{"formula": "rock-salt RbCl (001)", "sg": "No. 225", "case": "slab thickness = 9.8 Å", "xc": "LDA", "remark": "doubtful: it includes the strain energy of another functional's geometry", "surface energy per unit area [J/m²]": 0.18}